Calculated properties

When a (11-20)-oriented surface of aluminum gallium nitride (AlGaN2) (P3m1, #156) (4.7-Å-thick slab) is calculated with HSE06@PBE, the computed energy gap is 2.79 eV.